Within DFT (PBEsol), the potassium sodium uranium chloride K2NaUCl6 (space group Fm-3m) (remark: doubtful) is found to have a computed bandgap energy of 0.21 eV.
SnGd4PTe2 (space group Imma) (C2/m chemical order, 46% hetero-pairs) was studied in DFT (PBEsol), where its formation energy per atom equals -1.35 eV atom⁻¹.
Within DFT (r2SCAN), KRbSn2O3 (space group R-3m) is found to have a formation energy per atom of -1.60 eV atom⁻¹.
Within DFT (PBEsol), TiV2Mn intermetallic (space group Fm-3m) is found to have a N(E) within ~0.2 eV of E_F of 1.385 states/eV per atom, a Fermi-surface average of v_F of 3.656 10⁵ m/s, a polycrystalline shear modulus in the Voigt-Reuss-Hill approximation of 50.00 GPa, a Young's modulus E in the Hill approximation of 138.3 GPa, a C11 of 311.3 GPa and a C12 of 139.8 GPa.
the cesium neptunium silver sulfide CsNpAgS3 (space group Cmcm) was studied in LDA+SOC, where its computed bandgap energy equals 0.00 eV.
Mg2Ag3Cd3 intermetallic (space group P-6m2) (+1.6% strain applied along the [1-100] axis) was studied in PET-OMAD-S (machine-learned potential), where its strain energy E_s equals 1.116 meV atom⁻¹ and its longitudinal stress in uniaxial tension (+) or compression (−) equals 1.159 GPa.
Ni3Fe2Co intermetallic (space group Cm) was studied in MEAM (force field), where its min. optical phonon freq. at Γ (imag. as negative) equals 162.4 cm⁻¹.
Within r²SCAN+D3(BJ), Sn4S5Se2Te (space group P3m1) (-1.5% strain applied along the [11-20] axis) is found to have a unit-cell parameter a of 3.750 Å, a c of 24.60 Å, a crystal density of 5.155 g cm⁻³, a mean NN distance of 2.625 Å, a shortest center-to-vertex distance in the Sn coordination polyhedron of 2.580 Å and a d_max from Sn to its first coordination shell of 2.886 Å.